Computed values

formula	case	method	remark	(0/-1) charge transition level above the a-InGaZnO₄ VBM [eV]
interstitial O near the interface in model 2 of a-SiO₂ on a-InGaZnO₄	6.3 Å into the amorphous InGaZnO4 from interface 2, bonded to 1 Ga + 1 In + 1 Zn at charge +2, bonded to 1 Ga + 1 In + 1 Zn at charge -2	DFT (r2SCAN)	one site in one model; a metastable level in HSE06; the glass itself may hold the carrier; the defect moves or rebonds away from this site; its depth differs with its charge; the same calculation in HSE06 missed its lab check	0.92